r²SCAN+rVV10 gives TaNa₃O₄ (space group P2/c, #13) a density of 5.49 g cm⁻³, a formation energy with respect to competing phases of -102 meV per atom and a cohesive energy of the solid of 5.44 eV/atom.
G0W0@HSE06 with spin-orbit coupling predicts that Ga₂MgAs₂Se₄ (space group R3̄m, #166) (start: HSE06) has an energy margin of the class assignment at the G0W0 level of 0.91 eV and a signed inversion gap at the G0W0 level (negative when bands are inverted) of 0.91 eV.
r²SCANh gives Be2B2O5 (space group P21) a volume of 7.0 Å³ per atom.
PBE0 predicts that CdLuF₅ (space group R3̄, #148) has a total magnetic moment per atom of 0.00 Bohr magnetons per atom.
r²SCAN+rVV10 predicts that Zn₂MgS₃ (space group I4̄m2, #119) (temperature: 300) has a lattice contribution to the c-axis thermal conductivity at room temperature from Boltzmann transport theory at the r2SCAN level of 12.90 W/(m K).
Boltzmann equation in PET-MAD, on a structure that the potential relaxed and DFT didn't predicts that Rh₃Pt₃Co₄Mg₃Cu₁₃O₂₆ (space group R3, #146) (temperature: 300, grain: 50) has a relative weight of the Wigner coherence term in κ_lat at room temperature (BTE with an ML interatomic potential) of 2.64 %, a relative weight of the four-phonon channel in the scattering of phonons that carry heat, from MLIP-based Boltzmann transport at room temperature of 16.5 %, a phonon mean free path at 50% cumulative lattice thermal conductivity at room temperature (BTE, machine-learning potential) of 217.4 nm, a κL along a at room temperature (MLIP, BTE) of 14.76 W/(m K), a lattice thermal conductivity along the b axis at room temperature from the Boltzmann transport equation with a machine-learning potential of 14.76 W/(m K) and a lattice thermal conductivity κL in the c direction at room temperature from the phonon BTE with a machine learning interatomic potential of 18.08 W/(m K).
r2SCAN meta-GGA predicts that Hf2O (space group P-3m1) has a volume of 15.3 Å³ per atom.
r2SCAN meta-GGA predicts that Ca3Hf5N8 (space group R-3m) has a density of 9.37 g cm⁻³, a formation energy with respect to competing phases of 19 meV per atom, a cohesive energy of the solid of 6.60 eV/atom and a DOS at the Fermi level of 0.13 per eV per atom.